CdMg4O6Zn [P-3m1, No. 164] by PBEsol => hole effective mass mh* harmonically averaged over directions 1.232 m_0, polycrystalline shear modulus in the Voigt-Reuss-Hill approximation 89.02 GPa, Young's modulus (Voigt–Reuss–Hill average) 225.4 GPa, second-order elastic constant C11 289.8 GPa, second-order elastic constant C12 96.96 GPa
BeCd5S4Se2 [Cm] by r²SCAN => hole effective mass mh* harmonically averaged over directions 0.437 m_0